First-principles data

An O atom (bonded to 3 In and 1 Ga; to 2 In and 1 Ga without the defect; 2.83 Å from the defect) at interstitial H (charge -1; as H on metal; nearest metals In at 1.7 Å, Zn at 3.2 Å, Ga at 3.4 Å, Ga at 3.7 Å and Zn at 3.8 Å) in amorphous InGaZnO4 of low density (4.75 g/cm³) was studied in LAK on r2SCAN geometries (remark: such values missed their lab check; a learned potential made the glass; usually not the lowest form at this charge), where its ¹⁷O quadrupole coupling C_Q (eQV_zz/h) equals -2.92 MHz.